Hg2CdZnSe4 [No. 121] was studied in HSE, where its theoretical minimum direct energy gap equals 0.78 eV.
Within r2SCAN+rVV10, RbAg2 [No. 191] is found to have an average volume per atom of 31 Å^3/atom.
Ca2ZnFeSi4O12 [C2] was studied in r2SCAN+U, where its average volume per atom equals 11 Å^3/atom.
(CO2)(BF3)2 [No. 2] was studied in BSE on r2SCAN, where its O K-edge linear dichroism equals 8.98 Mb and its energy of the first O K-edge peak below the conduction band minimum (BSE) equals 6.9 eV.
TiS3 [No. 11] was studied in HSE, where its electron complexity factor (HSE06) equals 1.6, its effective mass m* of electrons along the axis of smallest mass from the HSE06 hybrid functional equals 0.37 m₀, its HSE06 conduction-band effective mass in the heavy-mass direction equals 2.95 m₀, its min[E_CB2(k) − E_CB1(k)] for k near the CBM (HSE06) equals 0.43 eV, its assured Nv*K* for electrons (HSE06) equals 1.6 and its assured HSE06 electron DOS effective mass equals 1.12 m₀.
CaNb2O4 [No. 57] was studied in r²SCAN, where its bulk modulus equals 160 GPa.
Within r2SCAN+rVV10, PbBi4Sb4Se [No. 79] (remark: only rough, in a semimetal) is found to have an Ep,mid/Ep,max of the three principal plasma energies of 1.
Within r2SCAN+rVV10, PdSiS [No. 198] is found to have a bulk modulus of 134 GPa.